First-principles data

Compound	Symmetry	experiment	Functional	Formation energy [eV per atom]
Zr2Si2SbTe	P4mm, no. 99	-	r2SCAN	-0.73
CaMoO4	Pbcn	CaMoO4 (I41/a): formation enthalpy = -1546.8 kJ/mol (298 K)	r2SCAN	-2.72
beta-YF3	-	formation enthalpy = -1718.8 kJ/mol (298 K)	r²SCAN+rVV10	-4.54
GdZn3N16H32SeCl7	Pm, no. 6	-	r²SCAN+rVV10	-0.51
Mg3Mn2Ti5N10	P21/m	-	r2SCAN	-1.44
SrNd2Ga2O7	Cmcm, no. 63	-	r2SCAN	-2.95
Ni4In2RhRuO12	P1, no. 1	-	r2SCAN	-1.22
Y4N3F3	I2_13, no. 199	-	r2SCAN	-2.79
Rh2AlSn	P4/mmm, no. 123	-	r2SCAN	-0.68
Lu4Hf2C4O	P-3m1	-	r2SCAN	-1.25
InNHF	P2_1, no. 4	-	HSE06+D3	-1.02
ZrHS	P4/nmm, no. 129	-	r2SCAN	-1.17
Ti3VC3N	I4_132, no. 214	-	PBEsol	-1.09
La2RuIr3	P-3m1, no. 164	-	r²SCAN+rVV10	-0.60
KNpO4	Cmmm	-	r2SCAN	-2.54
Sr2BiInO6	P2_1/c, no. 14	-	r2SCAN	-2.15